compound  space group  case  functional  lowest ω$_{opt}$(Γ) (< 0 if imaginary) [1/cm]
GeSi$_{6}$C  P3m1, trigonal  +1.5% biaxial strain in the (0001) plane  SG4  53.11